Simulation summary

Y6Pt5Cu in Immm
functional: r2SCAN meta-GGA
ωp: 5.21 eV
Fermi velocity vF (rms): 6.21 ×10⁵ m/s
ρ0 × λ: 11.8 ×10⁻¹⁶ Ω m²
smallest principal plasma frequency: 4.75 eV
highest plasma frequency ωp in any direction: 5.50 eV
ρ × λ (best axis): 10.7 ×10⁻¹⁶ Ω m²

CaRu4As12 in #204
functional: r2SCAN meta-GGA
ωp: 1.60 eV
Fermi velocity vF (rms): 2.66 ×10⁵ m/s
ρ0 × λ: 59.9 ×10⁻¹⁶ Ω m²

RhPd5Pt4 in #12
functional: r2SCAN meta-GGA
ωp: 5.50 eV
Fermi velocity vF (rms): 3.50 ×10⁵ m/s
ρ0 × λ: 6.85 ×10⁻¹⁶ Ω m²
smallest principal plasma frequency: 4.87 eV
highest plasma frequency ωp in any direction: 6.29 eV
ρ × λ (best axis): 5.20 ×10⁻¹⁶ Ω m²

Y2Pd2Sn in #71
functional: r2SCAN meta-GGA
ωp: 3.10 eV
Fermi velocity vF (rms): 4.77 ×10⁵ m/s
ρ0 × λ: 26.2 ×10⁻¹⁶ Ω m²
smallest principal plasma frequency: 2.16 eV
highest plasma frequency ωp in any direction: 3.64 eV
ρ × λ (best axis): 19.2 ×10⁻¹⁶ Ω m²

manganese tetraboride (MnB4) in #58
functional: r2SCAN meta-GGA
ωp: 2.52 eV
Fermi velocity vF (rms): 5.66 ×10⁵ m/s
ρ0 × λ: 46.2 ×10⁻¹⁶ Ω m²
smallest principal plasma frequency: 1.52 eV
highest plasma frequency ωp in any direction: 3.06 eV
ρ × λ (best axis): 32.2 ×10⁻¹⁶ Ω m²

ScPtAl2 in #63
functional: r2SCAN meta-GGA
ωp: 4.09 eV
Fermi velocity vF (rms): 5.48 ×10⁵ m/s
ρ0 × λ: 17.5 ×10⁻¹⁶ Ω m²
smallest principal plasma frequency: 3.09 eV
highest plasma frequency ωp in any direction: 5.02 eV
ρ × λ (best axis): 12.1 ×10⁻¹⁶ Ω m²

MoAlSb in #107
functional: r2SCAN meta-GGA
ωp: 1.23 eV
Fermi velocity vF (rms): 3.16 ×10⁵ m/s
ρ0 × λ: 107 ×10⁻¹⁶ Ω m²
smallest principal plasma frequency: 1.18 eV
highest plasma frequency ωp in any direction: 1.34 eV
ρ × λ (best axis): 90.1 ×10⁻¹⁶ Ω m²

CuMnS2 in #8
functional: r2SCAN meta-GGA
ωp: 1.62 eV
Fermi velocity vF (rms): 2.45 ×10⁵ m/s
ρ0 × λ: 48.8 ×10⁻¹⁶ Ω m²
smallest principal plasma frequency: 0.59 eV
highest plasma frequency ωp in any direction: 2.27 eV
ρ × λ (best axis): 26.4 ×10⁻¹⁶ Ω m²